Computed values

We ran PBE+D3(BJ) on a neutral Vac$_{\mathrm{W}}$ center (site 1 of 3) in ordered Mo$_{0.25}$W$_{0.75}$Te$_2$ [Pm] (24-atom cell) and found that its mean outward shift of the defect site's first shell of neighbours is -0.004 Å and its largest shift of a host atom is 0.424 Å.

When a neutral Vac$_{\mathrm{Zr}}$ center in Zr$_3$PbO$_4$F$_6$ [Fm$\bar{3}$m] (28-atom cell) is calculated with PBEsol, the mean outward shift of the defect site's first shell of neighbours is 0.143 Å and the largest shift of a host atom is 0.747 Å.

We ran PBE+D3(BJ) on a neutral S$_{\mathrm{Se}}$ center (site 2 of 2) in ordered InSe$_{0.5}$S$_{0.5}$ [P3m1] (32-atom cell) and found that its mean outward shift of the defect site's first shell of neighbours is -0.030 Å and its largest shift of a host atom is 0.031 Å.

When a neutral Vac$_{\mathrm{F}}$ center in rutile magnesium fluoride (24-atom cell) is calculated with PBE, the mean outward shift of the defect site's first shell of neighbours is 0.008 Å and the largest shift of a host atom is 0.022 Å.

When a neutral Vac$_{\mathrm{Cu}}$ center in CuSrP [P6$_3$/mmc] (24-atom cell) is calculated with r2SCAN, the mean outward shift of the defect site's first shell of neighbours is 0.067 Å and the largest shift of a host atom is 0.089 Å.

We ran PBEsol on a neutral Vac$_{\mathrm{O}}$ center (next to 2 Ti) in tetragonal perovskite barium titanate (30-atom cell) and found that its mean outward shift of the defect site's first shell of neighbours is 0.097 Å and its largest shift of a host atom is 0.141 Å.

When a neutral Nb$_{\mathrm{V}}$ center in NbVC$_2$ [P$\bar{6}$m2] (36-atom cell) is calculated with PBEsol, the mean outward shift of the defect site's first shell of neighbours is 0.067 Å and the largest shift of a host atom is 0.077 Å.

When a neutral Al vacancy in InAlN2 [P3m1] (36-atom cell) is calculated with r2SCAN, the mean outward shift of the defect site's first shell of neighbours is 0.371 Å and the largest shift of a host atom is 0.404 Å.

We ran PBEsol on a neutral Vac$_{\mathrm{Ti}}$ center in Ti$_2$Hf$_2$C$_3$N [R$\bar{3}$m] (32-atom cell) and found that its mean outward shift of the defect site's first shell of neighbours is 0.065 Å and its largest shift of a host atom is 0.070 Å.

When a neutral Ga$_{\mathrm{In}}$ center in GaInO$_3$ [R32] (40-atom cell) is calculated with PBEsol, the mean outward shift of the defect site's first shell of neighbours is -0.117 Å and the largest shift of a host atom is 0.172 Å.

We ran PBEsol on a neutral Vac$_{\mathrm{Si}}$ center (site 2 of 2) in Si$_2$GeN$_4$ [P2$_1$/m] (42-atom cell) and found that its mean outward shift of the defect site's first shell of neighbours is 0.072 Å and its largest shift of a host atom is 0.187 Å.

We ran PBEsol on a neutral Vac$_{\mathrm{Al}}$ center (site 2 of 3) in Al$_3$LuO$_6$ [R3] (40-atom cell) and found that its mean outward shift of the defect site's first shell of neighbours is 0.162 Å and its largest shift of a host atom is 0.461 Å.

When a neutral Vac$_{\mathrm{Ta}}$ center (site 1 of 2) in ordered Ta$_{0.5}$Nb$_{0.5}$N [Cm] (24-atom cell) is calculated with r2SCAN, the mean outward shift of the defect site's first shell of neighbours is 0.136 Å and the largest shift of a host atom is 0.165 Å.

When a neutral Vac$_{\mathrm{N}}$ center in Li$_4$NF [I4$_1$/a] (24-atom cell) is calculated with PBEsol, the mean outward shift of the defect site's first shell of neighbours is 0.160 Å and the largest shift of a host atom is 0.339 Å.

When a neutral As vacancy in ilmenite-type LiAsO3 [R-3] (40-atom cell) is calculated with LDA, the mean outward shift of the defect site's first shell of neighbours is 0.182 Å and the largest shift of a host atom is 0.389 Å.

We ran r2SCAN on a neutral N$_{\mathrm{C}}$ center (site 2 of 2) in Nb$_2$CN [Imma] (32-atom cell) and found that its mean outward shift of the defect site's first shell of neighbours is 0.076 Å and its largest shift of a host atom is 0.085 Å.

We ran PBEsol on neutral antisite Ga on the In sublattice in hexagonal AlGaIn2O6 [P-6m2] (supercell size: 30 atoms) and found that its mean outward shift of the defect site's first shell of neighbours is -0.132 Å and its largest shift of a host atom is 0.134 Å.

We ran PBE on a neutral Vac$_{\mathrm{O}}$ center (next to 2 In, 1 Sc and 1 Zn) in InZnScO$_4$ [Imma] (28-atom cell) and found that its mean outward shift of the defect site's first shell of neighbours is 0.021 Å and its largest shift of a host atom is 0.262 Å.

We ran r2SCAN on a neutral Ti$_{\mathrm{Hf}}$ center in ordered Hf$_{0.5}$Ti$_{0.5}$C [R$\bar{3}$m] (28-atom cell) and found that its mean outward shift of the defect site's first shell of neighbours is -0.044 Å and its largest shift of a host atom is 0.045 Å.

When a neutral In$_{\mathrm{Sb}}$ center in Ga$_2$InAs$_2$Sb [Cm] (under -1% of biaxial strain in the (001) plane (on the ordered crystal's own axes), 30-atom cell) is calculated with PBEsol, the mean outward shift of the defect site's first shell of neighbours is -0.061 Å and the largest shift of a host atom is 0.446 Å.

We ran PBEsol on a neutral Vac$_{\mathrm{Si}}$ center (site 2 of 5) in SnSi$_5$ [P3m1] (24-atom cell) and found that its mean outward shift of the defect site's first shell of neighbours is -0.363 Å and its largest shift of a host atom is 0.881 Å.

We ran PBE on a neutral Vac$_{\mathrm{O}}$ center (next to 2 Mg and 4 Zn) in ordered Mg$_{0.5}$Zn$_{0.5}$O [P4/mmm] (under +3% of biaxial strain in the (001) plane, 32-atom cell) and found that its mean outward shift of the defect site's first shell of neighbours is -0.060 Å and its largest shift of a host atom is 0.492 Å.

We ran PBEsol on a neutral Ga$_{\mathrm{Hf}}$ center in Ga$_3$Ti$_2$Hf$_3$ [P6$_3$/mcm] (32-atom cell) and found that its mean outward shift of the defect site's first shell of neighbours is 0.009 Å and its largest shift of a host atom is 0.122 Å.

We ran PBEsol on a neutral Nb$_{\mathrm{Sb}}$ center in half-Heusler niobium iron antimonide (24-atom cell) and found that its mean outward shift of the defect site's first shell of neighbours is -0.095 Å and its largest shift of a host atom is 0.095 Å.

When a neutral Ga$_{\mathrm{As}}$ center in gallium arsenide [I$\bar{4}$m2] (under -2% of biaxial strain in the (001) plane, 32-atom cell) is calculated with PBE, the mean outward shift of the defect site's first shell of neighbours is -0.014 Å and the largest shift of a host atom is 0.077 Å.

We ran PBEsol on a neutral Vac$_{\mathrm{O}}$ center (site 4 of 8) in NbTaAl$_2$O$_8$ [Cm] (36-atom cell) and found that its mean outward shift of the defect site's first shell of neighbours is -0.036 Å and its largest shift of a host atom is 0.122 Å.

We ran PBE on a neutral Pt vacancy in MnPtSb [F-43m] (24-atom cell) and found that its mean outward shift of the defect site's first shell of neighbours is -0.114 Å and its largest shift of a host atom is 0.117 Å.

When a neutral Vac$_{\mathrm{Ga}}$ center in ordered Ga$_{0.5}$Al$_{0.5}$P [Pmn2$_1$] (32-atom cell) is calculated with PBE, the mean outward shift of the defect site's first shell of neighbours is -0.062 Å and the largest shift of a host atom is 0.073 Å.

When a neutral Vac$_{\mathrm{In}}$ center (site 1 of 3) in ordered In$_{0.75}$Ga$_{0.25}$P [Cm] (32-atom cell) is calculated with r2SCAN, the mean outward shift of the defect site's first shell of neighbours is -0.068 Å and the largest shift of a host atom is 0.408 Å.

When a neutral Vac$_{\mathrm{Ti}}$ center (3-fold site) in SnTi$_2$MnO$_6$ [R3] (40-atom cell) is calculated with PBEsol (remark: doubtful: the result may have an error that comes from the set-up or the analysis), the mean outward shift of the defect site's first shell of neighbours is 0.353 Å.

When a neutral Vac$_{\mathrm{Ge}}$ center (site 2 of 5) in ordered Si$_{0.5}$Ge$_{0.5}$ [Imm2] (30-atom cell) is calculated with PBEsol, the mean outward shift of the defect site's first shell of neighbours is -0.633 Å and the largest shift of a host atom is 2.227 Å.

We ran PBE+D3(BJ) on a neutral Vac$_{\mathrm{Se}}$ center (site 3 of 3) in ordered MoS$_{1.25}$Se$_{0.75}$ [P3m1] (36-atom cell) and found that its mean outward shift of the defect site's first shell of neighbours is -0.031 Å and its largest shift of a host atom is 0.032 Å.